## surface step Co(CO)3(NO)(ads) → Co(CO)3(ads) + NO(ads) on Co/Si-terminated CoSi(100) with a preadsorbed N(CH3)2 coverage of 2.6 nm⁻², slab area 1.17 × 10⁻¹⁴ cm² per cell
rev-vdW-DF2 results
remark: this method missed its lab check on clean surfaces' barriers; a pose with a barely broken bond is lower; an adsorbed state may be short-lived; it may split as it lands; the layer rearranges into a higher form than its reference, and a lower one may exist; no saddle, as the path falls straight to the products; the top lies below the separated reactants or products
activation energy along the proposed path, from the adsorbed reactant: -0.07 eV

## elimination of the cyclopentadienyl ligand from surface-bound Al(CH3CH(CH2)CH3)2(cyclopentadienyl), leaving Al(CH3CH(CH2)CH3)2* and cyclopentadienyl* on the Al-terminated (100) face of RuAl
r2SCAN+rVV10//rev-vdW-DF2 results
remark: the same calculation in rev-vdW-DF2 missed its lab check; an adsorbate's ring lies on the surface, and has nearly left its metal; no saddle, and the path may rise further
activation energy along the proposed path, from the adsorbed reactant: 0.19 eV

## I transfer from adsorbed SiBrI to the Mo/Si-terminated tetragonal MoSi2(110) surface to give SiBr* and I*
rev-vdW-DF2 results
remark: this method missed its lab check; no saddle, as the path falls straight to the products
activation energy along the proposed path, from the adsorbed reactant: 0.07 eV

## MoO2Cl2(ads) → MoO2Cl(ads) + Cl(ads) on Mo3Si(110) (Si termination, Si precoverage 8.9 nm⁻²), slab area 1.35 × 10⁻¹⁴ cm² per cell
RPBE//rev-vdW-DF2 results
remark: an adsorbed state may be short-lived; no saddle, as the path falls straight to the products
activation energy along the proposed path, from the adsorbed reactant: 0.14 eV